Computed values

According to PET-OMat-S (machine-learned potential), Zr4CoGa3 in Pmm2 has a mean atomic volume of 18.7 A^3/atom. According to SCAN+rVV10, VPt4Si5 in P3m1 (under biaxial strain of +0.8% in the (0001) plane) has a mean atomic volume of 15.8 A^3/atom.